Computed values

1. AuCaSb (No. 216): hybrid DFT (HSE06) calculated energy gap 0.00 eV
2. NaBi3O4Br2 (Amm2): hybrid DFT (HSE06) calculated energy gap 3.20 eV
3. Pb₃Br₂Cl₄ (No. 19): hybrid DFT (HSE06) calculated energy gap 4.47 eV
4. BiSrLi (No. 216): hybrid DFT (HSE06) calculated energy gap 1.73 eV